DFT results

| formula | symmetry | case | theory | result |
|---|---|---|---|---|
| Sn$_{2}$TiSiO$_{6}$ | R3 | - | SCAN+rVV10 | harmonic average of the effective mass of holes over crystal directions 0.434 m_0 |
| L12 TiAl3 | Pm-3m | - | WC | volume 15.5 Å^3/atom |
| TaW$_{2}$Mo | C2/m | - | SevenNet-l3i5 (machine-learned potential) | G$_{Hill}$ 73.63 GPa; E$_{VRH}$ 203.0 GPa; ν$_{H}$ 0.379; v$_{L}$ (polycrystal) 4.816 km/s; transverse acoustic velocity v$_{T}$ in polycrystalline form 2.128 km/s; Debye temperature derived from elastic moduli 281.1 K |
| CsRbLi2Zn2O4 | C222 | +2% uniaxial strain along [001] | r2SCAN meta-GGA | distance from cesium to the furthest atom in its first coordination sphere 3.826 Å; average lateral strain -0.421 % |
| Au$_{2}$CuSbS$_{4}$ | I$\bar{4}$2m | - | HSE06 hybrid DFT | ΔE$_{f}$ -0.05 eV atom⁻¹ |
| Hf$_{2}$ZrRu$_{3}$Fe$_{3}$Si$_{3}$ | Imm2 | - | TM | formation energy referenced to the F$\bar{4}$3m phases of ZrRuFeSi and HfRuFeSi 0.015 meV per atom |
| ScGaAlN3 | I4mm | +1.5% biaxial strain in the (110) plane | r2SCAN meta-GGA | lowest zone-centre optic mode frequency (negative when imaginary) -63.11 cm⁻¹ |
| RuRh$_{2}$Ga$_{3}$ | P4/mmm | - | PET-OMat-S (machine-learned potential) | G$_{Hill}$ 78.39 GPa; E$_{VRH}$ 205.9 GPa; elastic stiffness c11 300.2 GPa; elastic stiffness c12 126.5 GPa; elastic stiffness c13 123.2 GPa; elastic stiffness c33 305.6 GPa |